Simulation summary

Q: What does LAK + Landauer transport give for H segregated to the Σ75 (3 -4 0)/(2 -11 10) asymmetric grain boundary (52.2°) in fcc Cu (lowest-lying configuration found, 4.17 solute atoms nm⁻²) (remark: the same calculation in r2SCAN missed its lab check on pure metals' clean boundaries; the solute changed the boundary's structure; may depend on the cell's size; may not be converged)?
A: The impurity-induced excess boundary resistance (resistance × area) is 0.073 fΩ m², the resistance–area product (RA) is 0.275 fΩ m², the R̄ is 24.3 % and the Landauer conductance divided by cross-sectional area is 0.8831 ×10¹⁵ S/m².

Q: What does PBEsol give for ZrO2 (polar orthorhombic, Pca2_1) with Ca on 3.12% of cation sites and O-site vacancies of which 1.56% of O sites are compensating and 1.56% uncompensated (σ = 0, one Zr31CaO62 SQS supercell, coherent polarization reversal with polar/spacer layer exchange) (remark: not checked against measurements)?
A: The ferroelectric switching energy barrier is 37.6 meV per formula unit, the total energy change on polarization reversal with the dopant configuration frozen is 17.1 meV per formula unit and the half the switched polarization along c is 53.4 μC/cm2.

Task: estimate the rev-vdW-DF2 result for the CFCO* fragmentation step giving CF* + CO* on an Ru(0001) slab (remark: not checked against measurements).
Answer: reaction energy at infinite separation of the adsorbed species -1.30 eV

Q: What does HISS give for a Si dangling bond (backed by three Si, a model of the Pb1 centre) with added NH2 near the interface of Si4O5N2/Si(001) (1.1 Å on the silicon side of interface no. 2) (remark: one site in one model; the site was built around H, so may be tight; a lower structure may be missing; not checked against measurements)?
A: The passivation reaction energy (negative if exothermic) exchanging atoms with N2 molecules and H2 molecules (Fermi level at mid-gap of Si) is -1.64 eV and the passivation reaction energy ΔE_r (products minus reactants, NH3 source, 1/2 H2 by-product, E_F at mid-gap of Si) is -0.41 eV.

Task: estimate the r2SCAN+rVV10 result for a free-standing fluorite (Fm-3m) CeO2(111) slab with 6 cation layers (clean slab) (remark: not checked against measurements).
Answer: average net cation charge from Bader analysis in cation layer 1 from the surface, mean of both surfaces 2.37 e, average net cation charge from Bader analysis in cation layer 2 from the surface, mean of both surfaces 2.39 e and average net cation charge from Bader analysis in cation layer 3 from the surface, mean of both surfaces 2.39 e

Q: What does harmonic transition-state theory on rev-vdW-DF2 give for the breakup of surface-bound CCHCHCHC into adsorbed CHCHCHC and a C adatom on the (111) face of rhodium already carrying 4.0 nitrogen atoms per square nanometer (surface cell area 1.01 nm²) (remark: this method missed its lab check on clean surfaces' barriers; the layer rearranges into a higher form than its reference, and a lower one may exist)?
A: The log10 of the reverse rate coefficient in s⁻¹ per surface site at 300 °C, for unit coverages of the reacting species is 6.0.

Q: What does r2SCAN give for V_O + N near the interface of a-Al2O3 on bixbyite In2O3(001) (5.2 Å from interface 1 on the amorphous Al2O3 side) (remark: one site in one model; the passivant doesn't stay bonded at the defect; includes a wider rearrangement of the stack; the same calculation in HSE06 missed its lab check)?
A: The thermodynamic charge transition level ε(+4/+3) above the valence-band maximum of bixbyite In2O3 is 0.75 eV.

Task: estimate the DD-r2SCAN result for a pair made of a Sn atom occupying an In lattice site and a N atom occupying an O lattice site in InGaZnO4 in P2/m, No. 10 (cation-ordered cell, minimum-energy defect configuration for every charge state) (remark: the pair may not be bound; not checked against measurements).
Answer: ε(+1/0) − E_v 1.59 eV, pressure coefficient of the (+1/0) transition level relative to the valence band maximum -19 meV/GPa and shift per unit pressure of the (+1/0) trap depth measured from the conduction band edge, E_C − E_T 42 meV/GPa

Q: What does optB88-vdW//r2SCAN+rVV10 give for the reaction N-H* + MoF6 → N-MoF5* + HF on amorphous Si2N2O (1.7 NH2/nm², 3.4 OH/nm², 3.4 NH/nm²) (1.18 nm² supercell) (remark: r2SCAN+rVV10 missed its lab check on barriers; its edge-sharing tetrahedra may be unusually reactive; one patch of a glass that a learned potential made; the slab has a lower form)?
A: The transition-state level, with the zero of energy at the separated reactants is -0.03 eV.

Q: What does ωB97M-V/C-PCM//B3LYP-D4 give for the aqueous cleavage of the Si-O bond of Si(OSiH3)F2-OSiH3 (a cluster model of SiO2) by H2F3⁻ (3 further explicit waters, etchant at 1 mol/L, associative path) (remark: this method missed its lab check)?
A: The reactant-complex free energy at 25 °C, referenced to the free reactants is 27.0 kJ mol⁻¹, the relative Gibbs energy of TS1 (Si-F bond forming and H transfer, 25 °C, separated reactants taken as zero) is 44.0 kJ mol⁻¹, the free energy of intermediate 1 (adduct) at 25 °C with respect to the separated reactants is 13.4 kJ mol⁻¹, the free energy of the second transition state (Si-F bond formation with 2 hydrogen transfers) with respect to the isolated reactants at 25 °C is 37.9 kJ mol⁻¹, the Gibbs free energy of the second intermediate (adduct) relative to the separated reactants at 25 °C is 12.3 kJ mol⁻¹ and the Gibbs energy of the third reaction intermediate (adduct) minus the summed Gibbs energies of the individual reactants at 25 °C is 14.6 kJ mol⁻¹.

Task: estimate the HSE06 on r2SCAN geometries result for an excess Rh atom dissolved in fluorosilicate glass (SiOF) at 7% F (charge: 0, configurational average over supercells) (remark: not checked against measurements; the glass is a bond-switching model).
Answer: E_m for migration 10 Å away from the lowest-energy site 0.75 eV

Q: What does HSE06 on r2SCAN geometries give for lead-doped germanium (Fd-3m) with a substitutional dopant concentration of 6.8×10²⁰ cm⁻³ (1.56 at.%) (periodic charge-neutral doping, pristine r2SCAN lattice constants, SOC not included, using the L-valley conduction band edge) (remark: this method missed its lab check; other states lie between the host-like edges; the band edge that is followed isn't the host's outermost in this method)?
A: The theoretical Δ(E_C − E_V) on doping for the host-like band edges is -0.037 eV.

Task: estimate the ωB97X-D3(BJ) result for gaseous RhCl2Br⁻ (quartet, anion of: bromodichlororhodium) (remark: a ground state's spin is unsure).
Answer: zero-point energy E_ZP 0.066 eV

Task: estimate the ωB97M-V/C-PCM//B3LYP-D4 with no outer waters result for [Hf(OH)6]2- + C2H2O4 = [Hf(C2O4)(OH)4]2- + 2 H2O (aqueous) (ligand, in any protonation state: oxalate) (remark: not checked against measurements, and ωB97M-V/SMD's mean absolute error on binding constants is 8.1 log units).
Answer: log K at 25 °C 28.4

Q: What does PBEsol on r2SCAN geometries give for borosilicate glass with 4 B per 15 Si and one extra Co atom (charge: +1, configurational average over supercells) (remark: not checked against measurements; the glass is a bond-switching model)?
A: The E_m for migration 10 Å away from the lowest-energy site is 0.68 eV.

Task: estimate the HSE06 result for a pair made of an O interstitial and an interstitial H atom in ordered Hf0.5Zr0.5O2 in Pc, No. 7 (polar orthorhombic phase, Hf and Zr in alternate (001) planes, charge 0, spin 1/2, about C1 symmetry, nucleus: Hf with 8 O at 2.10 to 2.64 Å, 2.13 Å from the atom with the most spin) (remark: this charge is never the stable one; the isotropic part lacks core polarization).
Answer: A_iso(¹⁷⁷Hf) -12.1 MHz and axial hyperfine constant b of hafnium-177 with A∥ = a + 2b 0.60 MHz

Q: What does PBEsol give for NiZnSb in F-43m, No. 216?
A: The length of lattice vector a is 5.854 Å.

Task: estimate the transition-state theory on rev-vdW-DF2//r2SCAN+rVV10 (no better than guessing on published processes) result for the initial uptake of HfCl4 after the inhibitor N,N-dimethylaniline (100 Pa; a full layer wherever it stays) on bare Ru(0001) versus amorphous HfO2 with 6.7 OH per nm² (precursor at 10 Pa) (remark: this method missed its lab check on sticking probabilities; first steps on ideal surfaces, not a film's selectivity; one patch of a glass that a learned potential made; the limits are for a further step that takes 1 s or no time; this approach missed its lab check on selectivity; uptake on HfO2 may be too high; uptake on Ru(0001) is rough).
Answer: lower bound on log10(r_uptake on Ru(0001) / r_uptake on HfO2) at 150 °C -21.3, lower bound on log10(r_uptake on Ru(0001) / r_uptake on HfO2) at 250 °C -20.5, lower bound on log10(r_uptake on Ru(0001) / r_uptake on HfO2) at 350 °C -19.9, upper bound for the uptake rate on Ru(0001) relative to that on HfO2, as log10, at 150 °C -17.6, upper bound for the uptake rate on Ru(0001) relative to that on HfO2, as log10, at 250 °C -15.0 and upper bound for the uptake rate on Ru(0001) relative to that on HfO2, as log10, at 350 °C -13.1

Task: estimate the r2SCAN+rVV10 result for the reaction Hf* + 4 Cl* + 2 HNMe2(g) → Hf vacancy + HfCl2(NMe2)2(g) + 2 HCl(g) at a top Hf atom (originally bonded to 4 O and 3 Cl) on chlorinated m-HfO2(-111) with 9.2 Cl/nm² (1.31 nm² surface cell) (remark: this method missed its lab check on which materials etch; includes the strain of a crowded layer; may include a rearrangement of the surface).
Answer: overall reaction energy, normalised to the number of atoms removed 3.15 eV

Q: What does PBE0-D3(BJ) give for the gas-phase reaction Si2H6 + HF → SiH2(SiH3)F + H2?
A: The ΔH_298K for the reaction is -93.2 kJ mol⁻¹ and the entropy of reaction, ΔS_rxn (T = 298 K, P = 1 bar) is -7 J/(mol K).

Q: What does transition-state theory on RPBE//r2SCAN+rVV10 give for the etch step (*N)2(*NH)Zr(NH2) + HCl(g) → (*N)2(*NH)ZrCl + NH3(g) (HCl replacing NH2; Zr in place of the reacting Si atom; the site also has a dative bond to *NH) on β-Si3N4(0001) with 6.0 × 10¹⁴ NH2/cm² and 6.0 × 10¹⁴ NH/cm² (1.50 nm² surface cell) (remark: r2SCAN+rVV10 missed its lab check on barriers; a barrierless path may exist; a higher saddle may lie on the way; the products lie above the transition state; the saddle covers only a later part of the step; the saddle may be that of another motion)?
A: The log (base 10) of the forward rate constant in 1/s at 25 °C, with the barrier measured from the start of the path is 9.9, the log (base 10) of the forward rate constant in 1/s at 250 °C, with the barrier measured from the start of the path is 11.2 and the log (base 10) of the forward rate constant in 1/s at 600 °C, with the barrier measured from the start of the path is 11.9.

Q: What does LDA on rescaled PBEsol geometries give for the (5 5 -1) face of RuAl in Pm-3m, No. 221 (vicinal of (110), no reconstruction, 2nd-lowest-energy step termination at mid-range μ in PBEsol, lowest CN = 7 (Ru), Al step excess of −0.5 atoms per period over bulk and terrace contributions) (remark: not checked against measurements)?
A: The vacuum work function is 5.00 eV.

Task: estimate the PBE0-D3(BJ)//ωB97X-D3(BJ) result for the gas-phase dissociative ionization e⁻ + RuCp(dmpd) → Ru(dmpd) + Cp⁺ + 2 e⁻ (dmpd: 2,4-dimethylpentadienyl) (remark: not checked against measurements).
Answer: thermodynamic threshold (T = 0 K) 13.49 eV

Q: What does r2SCAN give for an O atom (bonded to 4 In; 2.99 Å from the defect) at an O vacancy (charge +2; the missing O was bonded to 3 In and 1 Zn; nearest metals Zn at 2.3 Å, In at 2.3 Å, In at 2.4 Å, In at 2.7 Å and Zn at 3.1 Å) in amorphous In-Ga-Zn oxide (In:Ga:Zn = 10:1:1) (remark: not checked against measurements; a learned potential made the glass; without the cell's charged background, about 0.2 eV higher per unit of positive charge; with the core hole its sign may differ)?
A: The ΔE_B(O 1s, initial state) with respect to the pristine-film O average is -0.10 eV and the ΔE_B(O 1s, initial state) with respect to the same site in the defect-free cell is 0.29 eV.